At the PET-OMat-S (machine-learned potential) level, trigonal Pb₂Si₆CGe₇ (P3m1, no. 156) shows a lowest Γ-point phonon frequency excluding acoustic modes (imaginary reported as negative) of 18.83 cm-1.
At the MACE-MPA-0 (machine-learned potential) level, orthorhombic La₂Ag₃Pd₃Al₄ (Amm2, no. 38) shows a lowest Γ-point phonon frequency excluding acoustic modes (imaginary reported as negative) of 53.33 cm-1.